First-principles data

Q: What does r²SCAN-D4/SMD//B3LYP-D4 give for aqueous Si-O scission with OH⁻ as the etching species (SiF₃-OSi(OH)₃ cluster for SiO₂) (1 further explicit water, etchant at 1 mol/L, associative path) (remark: this method missed its lab check; the change with temperature is unreliable; with so few waters the barrier may be far off)?
A: The log10 of the Eyring rate constant per bond (s⁻¹) at 80 °C and 1 M etchant is 0.6.

Q: What does rev-vdW-DF2//r²SCAN+rVV10 give for the reaction N-Ti(NMe2)3* + NH3 + NH3 → N-Ti(NH2)(NMe2)2* + HNMe2 + NH3 (co-reactant's ligand exchange; following N-H* + Ti(NMe2)4 → N-Ti(NMe2)3* + HNMe2; the grafted Ti is bonded to one NH of the surface) on β-Si3N4(0001) with 6.0 NH2 and 6.0 NH per nm² (1.50 nm² cell) (remark: r2SCAN+rVV10 missed its lab check on barriers)?
A: The activation energy from the adsorbed state is 0.93 eV, the transition-state energy relative to the separated reactants is 0.32 eV, the reverse barrier height measured from the adsorbed product state is 0.53 eV and the largest energy rise from any state to any later state along the reaction coordinate, including product desorption is 0.93 eV.